- Li4CuCoO4 in #10: PBE net magnetic moment 0.20 μB per atom
- NbFeB in #189: vdW-DF-cx (remark: doubtful) net magnetic moment 0.03 μB per atom
- Cs2TiPCl in #187: revTPSS net magnetic moment 0.38 μB per atom
- Ta4VCr2N7 in #12: HSE06 net magnetic moment 0.46 μB per atom
- MgCr4Se8 in #160, at the lattice parameters of MgCr4S8: LDA net magnetic moment 0.77 μB per atom
- O'3-NaNiO2 in C2/m: r2SCAN net magnetic moment 0.25 μB per atom
- MnCr2O4 in F-43m, -2% biaxial strain in the (001) plane: PBEsol+U net magnetic moment 0.86 μB per atom [observed: unstrained MnCr2O4 (phase not stated): saturation moment per atom = 0.171 μB (4.2 K, measured at 10 kOe)]
- RuCo3Si4 in R3, +1% biaxial strain in the (0001) plane: r2SCAN+rVV10 net magnetic moment 0.18 μB per atom
- PtNi2 in #10, under biaxial strain of +1% in the (001) plane: PBEsol net magnetic moment 0.55 μB per atom
- MnCuTe2 in P-3m1, on the lattice of MnFeTe2: RPBE net magnetic moment 1.02 μB per atom
- ordered Ba0.75Sr0.25CoO3 in #6, (001)-layered antiferromagnetic order: PBEsol net magnetic moment 0.00 μB per atom
- Ti2V4O9 in #165: r2SCAN net magnetic moment 0.00 μB per atom